DFT results

a-HfO2–crystalline Ir3Ti interface, with 4.5 O/nm² at the interface by r2SCAN (remark: a learned potential made the glass; this method failed its lab check) → effective work function 4.867 eV
a-HfO2–crystalline Ni3Al interface, with 7 O/nm² at the interface by r2SCAN (remark: a learned potential made the glass; this method failed its lab check) → effective work function 5.137 eV
crystalline Mo3Al on amorphous Al2O3 with 2 O/nm² between them by r2SCAN (remark: a learned potential made the glass; this method failed its lab check) → effective work function 4.343 eV
a-HfSiO4–crystalline Nb3W interface, with 7 O/nm² at the interface by r2SCAN (remark: a learned potential made the glass; this method failed its lab check) → effective work function 4.644 eV
a-HfO2–crystalline Mo3HfN4 interface, with 7 O/nm² at the interface by r2SCAN (remark: a learned potential made the glass; this method failed its lab check) → effective work function 5.326 eV
a-Al2O3–Pb3Ti interface by r2SCAN (remark: a learned potential made the glass; this method failed a lab check: effective work function on HfO₂) → effective work function 3.926 eV
a-HfO2–largely disordered LaRe interface, with 2 O/nm² at the interface by r2SCAN (remark: a learned potential made the glass; this method failed its lab check) → effective work function 3.351 eV
a-Al2O3–crystalline Ir interface by r2SCAN (remark: a learned potential made the glass; this method failed its lab check) → effective work function 5.358 eV
LuNi on amorphous HfO2 by r2SCAN (remark: a learned potential made the glass; this method failed a lab check: effective work function on HfO₂) → effective work function 3.507 eV
a-Al2O3–Ni3W interface by r2SCAN (remark: a learned potential made the glass; this method failed a lab check: effective work function on HfO₂) → effective work function 4.392 eV
W on amorphous ZrO2 by r2SCAN (remark: a learned potential made the glass; this method failed a lab check: effective work function on HfO₂) → effective work function 4.051 eV
a-HfO2–crystalline MoZrN2 interface, with 7 O/nm² at the interface by r2SCAN (remark: a learned potential made the glass; this method failed its lab check) → effective work function 5.011 eV
a-HfO2–PbSi3 interface by r2SCAN (remark: a learned potential made the glass; this method failed a lab check: effective work function on HfO₂) → effective work function 3.974 eV
crystalline Ti3MoC4 on amorphous HfO2 with 2 O/nm² between them by r2SCAN (remark: a learned potential made the glass; this method failed its lab check) → effective work function 5.416 eV
crystalline W on amorphous HfSiO4 with 2 O/nm² between them by r2SCAN (remark: a learned potential made the glass; this method failed its lab check) → effective work function 4.369 eV
a-ZrO2–Pd3Cu interface by r2SCAN (remark: a learned potential made the glass; this method failed a lab check: effective work function on HfO₂) → effective work function 4.811 eV
largely disordered HfIr on amorphous Al2O3 with 7 O/nm² between them by r2SCAN (remark: a learned potential made the glass; this method failed its lab check) → effective work function 4.144 eV
Cu on amorphous ZrO2 by r2SCAN (remark: a learned potential made the glass; this method failed a lab check: effective work function on HfO₂) → effective work function 4.070 eV
a-Al2O3–largely disordered IrMg interface, with 4.5 O/nm² at the interface by r2SCAN (remark: a learned potential made the glass; this method failed its lab check) → effective work function 4.042 eV
a-ZrO2–crystalline Nb3ZrC4 interface, with 4.5 O/nm² at the interface by r2SCAN (remark: a learned potential made the glass; this method failed its lab check) → effective work function 3.655 eV
a-HfSiO4–crystalline HfN interface, with 4.5 O/nm² at the interface by r2SCAN (remark: a learned potential made the glass; this method failed its lab check) → effective work function 4.128 eV
a-ZrO2–largely disordered PtZr interface by r2SCAN (remark: a learned potential made the glass; this method failed its lab check) → effective work function 3.975 eV
Pt3Co on amorphous ZrO2 by r2SCAN (remark: a learned potential made the glass; this method failed a lab check: effective work function on HfO₂) → effective work function 4.946 eV
Fe3Ni on amorphous Al2O3 by r2SCAN (remark: a learned potential made the glass; this method failed a lab check: effective work function on HfO₂) → effective work function 4.399 eV
a-HfO2–crystalline W3AlN4 interface, with 7 O/nm² at the interface by r2SCAN (remark: a learned potential made the glass; this method failed its lab check) → effective work function 4.767 eV
Ca3Mn on amorphous SiO2 by r2SCAN (remark: a learned potential made the glass) → effective work function 3.000 eV, work function of the parted electrode 2.722 eV
a-HfO2–CoY interface by r2SCAN (remark: a learned potential made the glass; this method failed a lab check: effective work function on HfO₂) → effective work function 3.390 eV
Ir3Pt on amorphous Al2O3 by r2SCAN (remark: a learned potential made the glass; this method failed a lab check: effective work function on HfO₂) → effective work function 5.200 eV
a-HfO2–largely disordered Mg interface, with 2 O/nm² at the interface by r2SCAN (remark: a learned potential made the glass; this method failed its lab check) → effective work function 3.284 eV
a-HfSiO4–largely disordered HfIr interface, with 7 O/nm² at the interface by r2SCAN (remark: a learned potential made the glass; this method failed its lab check) → effective work function 4.220 eV
a-SiO2–Ta3Pb interface by r2SCAN (remark: a learned potential made the glass) → effective work function 4.357 eV, work function of the parted electrode 4.379 eV, unrelaxed work of separation 0.277 J/m²
a-Al2O3–crystalline MoNbN2 interface, with 7 O/nm² at the interface by r2SCAN (remark: a learned potential made the glass; this method failed its lab check) → effective work function 5.994 eV